DFT results

## NH3 adsorbed on Mo(321) precovered with 9.0 C per nm², 1.11 nm² cell
rev-vdW-DF2 results
remark: the surface itself rearranges; the search may have missed a lower arrangement of the layer; may include a further rebuilding of the surface
q_ads (Bader): 0.12 e
adsorption-induced work function change: -0.88 eV
highest harmonic wavenumber of the adsorbate: 3459 cm⁻¹

## benzene adsorbed on Ru(0001), with a full layer of H in fcc hollows, 0.99 intact molecules per nm²
r2SCAN+rVV10 results
adsorbate net charge from Bader analysis: 0.03 e
work function change upon adsorption: -0.22 eV

## CHCHC adsorbed on Rh(211) precovered with 5.6 O per nm², 1.07 nm² cell
rev-vdW-DF2 results
remark: the search may have missed a lower arrangement of the layer
q_ads (Bader): -0.33 e
adsorption-induced work function change: -0.38 eV
highest harmonic wavenumber of the adsorbate: 3034 cm⁻¹

## CHF3 adsorption on Si(100)-2×1 with a single H on each atom of every dimer, 0.85 intact molecules per nm²
r2SCAN+rVV10 results
adsorbate net charge from Bader analysis: -0.04 e
vacuum-level change caused by the adsorbate: 0.00 eV

## Hf(NEt2)4 adsorbed on hydroxylated α-Al2O3(0001), with 15.3 bridging OH per nm², 0.73 intact molecules per nm²
r2SCAN+rVV10 results
adsorbate net charge from Bader analysis: 0.01 e
vacuum-level change caused by the adsorbate: -0.14 eV

## Ti(N(CH3)2)2 adsorbed on Si/Ti-terminated C54-TiSi2(131) (axes a < b < c)
rev-vdW-DF2 results
q_ads (Bader): 0.20 e
work-function difference between the surface with and without the adsorbate, one adsorbate per 1.11 nm²: -1.10 eV
highest harmonic wavenumber of the adsorbate: 3001 cm⁻¹

## Mo(CO)4 adsorbed on Si-terminated hexagonal MoSi2(10-11)
rev-vdW-DF2 results
q_ads (Bader): -1.31 e
work-function difference between the surface with and without the adsorbate, one adsorbate per 1.07 nm²: 0.13 eV
highest harmonic wavenumber of the adsorbate: 2010 cm⁻¹

## BCl3 adsorbed on hydroxylated monoclinic HfO2(-111), with 2.3 terminal OH and 2.3 bridging OH per nm², coverage 0.76 per nm², intact
r2SCAN+rVV10 results
remark: a bond of the surface opens
adsorbate net charge from Bader analysis: 0.04 e
vacuum-level change caused by the adsorbate: 0.44 eV